| Compound | Space group | System | Theory | Remark | E_surf [J m⁻²] |
|---|---|---|---|---|---|
| rhombohedral MgLa2VO6 (magnesium lanthanum vanadium oxide) | R-3 | (11-20) face, thickness t = 11.1 Å | HSE06 hybrid DFT | - | 1.01 |
| orthorhombic ScSbTe3(010) surface | Pnma | thickness t = 4.2 Å | DFT (PBEsol) | - | 0.34 |
| CsCl-type CaHg(110) surface | - | thickness t = 7.9 Å | DFT (PBEsol) | - | 0.70 |
| tetragonal V-W compound V3W5(110) surface | P4/mmm | thickness t = 10.9 Å | HISS | doubtful: it includes the strain energy of another functional's geometry | 3.71 |